First-principles data

Crystal, Space group, Method, Remark, Heat of formation [eV per atom]
ordered Mg0.2Hg0.4Zn0.4Se, I-4m2, PBEsol+D3(BJ), doubtful: it includes the strain energy of another functional's geometry, -0.50